| compound | space group | method | remark | energy of mixing ΔE_mix (reference states: LaMn2Ge2 and LaCo2Ge2, both in space group I4/mmm) [meV atom⁻¹] |
|---|---|---|---|---|
| orthorhombic La2MnCo3Ge4 | C222, No. 21 | PBEsol | doubtful: the cell and its end members may not have kept one structure | 3.795 |